When monoclinic Sc$_2$GaCu$_3$O$_6$ (space group C2/m) is calculated with MS-B86bl, the formation energy from the elements is -1.90 eV atom⁻¹.
When rhombohedral Sr$_2$PdZn (space group R3m) is calculated with r²SCAN, the formation energy from the elements is -0.48 eV atom⁻¹.
We ran PBEsol on orthorhombic Lu$_2$S$_2$Te (space group Immm) and found that its formation energy from the elements is -1.80 eV atom⁻¹.
When monoclinic Cs$_3$RbAu$_2$AsP (space group Pm) is calculated with PET-MAD-S 1.6 (machine-learned potential), the formation energy from the elements is -0.59 eV atom⁻¹.
When tetragonal Pd$_2$AgSn (space group P4/mmm) is calculated with r²SCAN, the formation energy from the elements is -0.30 eV atom⁻¹.
When V2NiPt2Pd (space group Pmm2) is calculated with OFR2, the formation energy from the elements is -0.44 eV atom⁻¹.
When monoclinic Ca$_2$Cu$_4$Te$_3$Se (space group Cm) is calculated with SevenNet-l3i5+D3(BJ) (machine-learned potential), the formation energy from the elements is -0.66 eV atom⁻¹.
When InGaAlAs3 (space group Cm) is calculated with PBEsol, the formation energy from the elements is -0.31 eV atom⁻¹.
When hexagonal La$_2$CSe (space group P6$_3$/mmc) is calculated with PBEsol, the formation energy from the elements is -0.96 eV atom⁻¹.
We ran PBEsol on cubic NbTa$_2$Mo (space group F$\bar{4}$3m) and found that its formation energy from the elements is -0.06 eV atom⁻¹.
When KRbTeSe (space group P3m1) is calculated with r²SCAN, the formation energy from the elements is -1.04 eV atom⁻¹.
We ran rVV10 on hexagonal rhenium ditelluride (space group P$\bar{6}$m2) and found that its formation energy from the elements is 0.28 eV atom⁻¹.
When cubic Ta$_3$Ir (space group Pm$\bar{3}$n) is calculated with optB88-vdW, the formation energy from the elements is -0.48 eV atom⁻¹.
We ran SevenNet-l3i5 (machine-learned potential) on LaCuO3 (space group R-3c) and found that its formation energy from the elements is -2.01 eV atom⁻¹.
When Li2BaAsP (space group I4mm) is calculated with PBEsol, the formation energy from the elements is -0.87 eV atom⁻¹.
When monoclinic Ba$_3$LaO$_4$ (space group C2/m) is calculated with WC, the formation energy from the elements is -2.88 eV atom⁻¹.
We ran HSE06 on SrEuIr4Ge4 (space group Cmmm) and found that its formation energy from the elements is -0.78 eV atom⁻¹.
When tetragonal TaTiSi$_2$P$_2$ (space group P4mm) is calculated with PBEsol, the formation energy from the elements is -0.77 eV atom⁻¹.
When orthorhombic TiNbMo$_6$ (space group Amm2) is calculated with HSE06 (remark: doubtful: it includes the strain energy of another functional's geometry), the formation energy from the elements is -0.09 eV atom⁻¹.
We ran r²SCAN on BaAg3Pb (space group I4mm) and found that its formation energy from the elements is -0.23 eV atom⁻¹.
We ran PBEsol on cubic RbKBr$_2$ (space group Fm$\bar{3}$m) and found that its formation energy from the elements is -1.82 eV atom⁻¹.
We ran HSE06 on cubic Nb$_6$RhNi (space group Pm$\bar{3}$) and found that its formation energy from the elements is -0.21 eV atom⁻¹.
We ran vdW-DF2 on Sc6In3PN2 (space group C2/m) (remark: doubtful: it includes the strain energy of another functional's geometry) and found that its formation energy from the elements is -1.01 eV atom⁻¹.
We ran r²SCAN on monoclinic Sc$_6$BiSb$_3$Te$_2$ (space group C2) and found that its formation energy from the elements is -1.18 eV atom⁻¹.